{"compound": "KInI2Br2", "space_group": "Cc", "method": "r2SCAN+rVV10", "theoretical electronic band gap [eV]": 3.12}